compound, space group, system, theory, remark, result
the gas-phase ligand exchange NbBr5 + SiH2Cl2 → NbHBr4 + SiHBrCl2, -, -, r2SCAN-D4//ωB97X-D3(BJ), not checked against measurements, enthalpic barrier at 298 K from infinitely separated reactants along the singlet reaction path 61.7 kJ mol⁻¹
a-GaZnO (Ga:Zn = 5:1), -, "O atom (bonded to 3 Ga; 3.41 Å from the defect) at an O vacancy (charge 0; the missing O was bonded to 3 Ga; nearest metals Ga at 1.5 Å, Ga at 1.6 Å, Ga at 2.8 Å, Ga at 3.1 Å and Ga at 3.7 Å)", LAK on r2SCAN geometries, such values missed their lab check; a learned potential made the glass, ¹⁷O quadrupolar coupling constant C_Q 4.31 MHz
nitrogen on the oxygen site near the interface of a-Al2O3 on a-InGaZnO4, -, 2.5 Å into the amorphous InGaZnO4 from interface 1, hybrid DFT (HSE06), one site in one model; the glass itself may hold the carrier; includes a wider rearrangement of the stack; this method missed its lab check, (+5/-1) charge transition level above the a-InGaZnO4 VBM 2.14 eV
Al(CH3)2* on Al/Ir-terminated IrAl(110) precovered with 2.9 CH2CHCH2/nm², -, 1.02 nm² cell, RPBE//rev-vdW-DF2, the same calculation in rev-vdW-DF2 missed its lab check on clean surfaces, "formation energy relative to Al(s), CH4(g) and H2(g) 0.59 eV; adsorption energy penalty vs. the clean surface (positive = weaker binding) 0.33 eV"
alpha-germanium, -, "substitutional Sb adjacent to a lattice vacancy (Sb_Ge–V_Ge), at the measured lattice, charge 0, spin 1/2, about Cs symmetry, nucleus: Ge with 3 Ge at 2.47 to 2.57 Å, 3.64 Å from the atom with the most spin, mean of 2 alike", r2SCAN on HSE06 geometries, the isotropic part lacks core polarization, isotropic component of the germanium-73 hyperfine tensor -12.8 MHz; ⁷³Ge dipolar hyperfine constant T (A∥ = a_iso + 2T) -0.41 MHz
hexagonal tantalum disilicide (TaSi2), P6222, "Cl interstitial defect (Cl_i), another low site, Cl next to 5 Si and 2 Ta, host Si displaced off the lattice sites, 0.87 Å from the nearest ideal Si site", DFT (r2SCAN), -, closest Cl-Si contact 2.18 angstrom; closest Cl-Ta contact 2.28 angstrom
alpha-Al2O3, R-3c, "Ca on Al's site, charge +1, spin 1, about C1 symmetry, nucleus: O with 4 Al at 1.87 to 2.16 Å and 1 O at 2.14 Å, with the most spin, mean of 2 alike", DD-PBE0 on HSE06 geometries, -, a_iso(¹⁷O) -32.6 MHz; anisotropic part b of the ¹⁷O hyperfine interaction (A∥ = a_iso + 2b) -39.7 MHz; ¹⁷O C_Q -8.42 MHz; ∫(ρ↑ − ρ↓) dV over the atom's Voronoi cell 0.480 electrons
monoclinic zirconia, -, "As atom occupying a Zr lattice site (As_Zr), net spin 1 μB at charge -2 and 0 μB at charge -3", DFT (r2SCAN), one charge is never the lowest (negative U); the same atoms are lower as another defect; this method missed its lab check, (2-/3-) defect level above the top of the valence band 4.04 eV; (2-/3-) defect level below the bottom of the conduction band 0.11 eV
"tungsten (110) (clean starting surface, added hydrogen coverage 4.7 nm⁻²)", -, "recoil ejection of WH from the surface, kick along the outward normal to the group WH as a whole with ligands that it shared with its neighbours, which has 10 W-W, 1 W-H and 2 H-W bonds to the surface and whose W lies 1.11 Å below the highest atom, 0.85 nm² cell at 0 K", r2SCAN+rVV10 on r2SCAN geometries, the same calculation in r2SCAN missed its lab check on differences between elements' cohesive energies, energy to remove a neutral WH fragment to infinity without any relaxation 11.19 eV
a-GaZnO (Ga:Zn = 2:1), -, "O atom (bonded to 1 Ga and 2 Zn; 3.48 Å from the defect) (the higher in coupling of 2 such) at interstitial H (charge -1; as a hydroxyl; nearest metals Zn at 2.3 Å, Ga at 2.4 Å, Ga at 2.5 Å, Ga at 2.7 Å and Ga at 2.8 Å)", LAK on r2SCAN geometries, such values missed their lab check; a learned potential made the glass; metals trap two of the electrons; includes a lasting rearrangement of the glass, ¹⁷O quadrupolar coupling constant C_Q 5.22 MHz
"In-Ga-Zn oxide (amorphous, 2:1:2 metal atomic ratio)", -, "O atom (bonded to 1 In, 2 Ga and 1 Zn; 3.92 Å from the defect) at interstitial H (charge +1; as a hydroxyl; nearest metals Zn at 2.5 Å, Zn at 2.6 Å, In at 2.8 Å, In at 2.8 Å and In at 3.2 Å)", LAK on r2SCAN geometries, such values missed their lab check; a learned potential made the glass; includes a lasting rearrangement of the glass, ¹⁷O quadrupolar coupling constant C_Q 1.99 MHz
gas-phase protonolysis CpNi(NO) + HCOOH → Ni(HCOO)(NO) + CpH, -, -, ωB97M-V//ωB97X-D3(BJ), spin-contaminated, Eckart tunneling correction factor for the highest transition state at 100 °C 2.4; Eckart tunneling correction factor for the highest transition state at 200 °C 1.7; Eckart tunneling correction factor for the highest transition state at 300 °C 1.5; Eckart tunneling correction factor for the highest transition state at 400 °C 1.3
PtAl2, Fm-3m, "free-standing 1.14 nm diameter [110] nanowire, 25 atoms per repeat, as Al16Pt9, 300 K, current along the wire", RPBE on rescaled r2SCAN geometries, not checked against measurements, conductance in the ballistic limit 8.35 G₀; specific ballistic conductance G_b/A 0.615 ×10¹⁵ S/m²; area-normalized ballistic conductance relative to bulk 0.710; fraction of bulk conductivity at the same constant scattering time 0.426
regular Ga-O bond near the interface of SiO2 on the polar faces of GaN, -, "0.0 Å into the GaN from interface 1, the Ga face, (0001), of GaN against SiO2, total charge 0, reaction: Ga-O + H2O → Ga-OH + H-O", r2SCAN+rVV10, one path at one site in one model; not checked against measurements, "initial-state energy on the reaction path, measured from the bare neutral site and isolated H2O -1.71 eV; relative energy of the transition state (zero: separated neutral site and H2O gas molecule) -1.58 eV"
"In-Ga-Zn oxide (amorphous, 1:1:4 metal atomic ratio)", -, "In atom (neighbours O at 2.07, 2.13, 2.15, 2.16 and 2.36 Å; nearest metal Zn at 3.03 Å; 4.94 Å from the defect) at an O vacancy (charge +1; the missing O was bonded to 4 Zn; nearest metals Zn at 1.8 Å, Zn at 2.1 Å, Zn at 3.1 Å, Zn at 3.2 Å and In at 3.4 Å)", HSE06 on r2SCAN geometries, not checked against measurements; a learned potential made the glass; it may ionize in a larger cell; this method's Ga and In couplings were 30 to 70% too small in two measured radicals; the isotropic part lacks core polarization; this form is never the stable one in HSE06, ¹¹⁵In Fermi contact hyperfine coupling 106 MHz; ¹¹⁵In hyperfine coupling tensor principal component (smallest in magnitude) 104 MHz; middle eigenvalue of the In-115 hyperfine matrix (ordered by magnitude) 105 MHz; principal ¹¹⁵In hyperfine coupling constant of greatest magnitude 109 MHz
the reaction CH2OH* → CHOH* + H* on Ir(100), -, -, harmonic transition-state theory on r2SCAN+rVV10//rev-vdW-DF2, the same calculation in rev-vdW-DF2 missed its lab check on barriers; the saddle is mainly another motion than the bond's breaking, log10(k_f/s⁻¹) at 200 °C 9.8; log10(k_f/s⁻¹) at 300 °C 10.4; log10(k_f/s⁻¹) at 400 °C 10.9; base-10 logarithm of the per-site reverse rate constant in s⁻¹ at 300 °C and unit coverages 3.4